r2SCAN+rVV10 predicts that La8GeSb5 (I-4) has a theoretical band gap with spin-orbit coupling of 0.00 eV. r2SCAN predicts that Y2Au2GeSi (P-6m2) has a theoretical band gap with spin-orbit coupling of 0.00 eV. r2SCAN gives Pt6ZnSb (Fm-3m) a theoretical band gap with spin-orbit coupling of 0.00 eV. r2SCAN gives La3Au2Zn (P4/mmm) a theoretical band gap with spin-orbit coupling of 0.00 eV.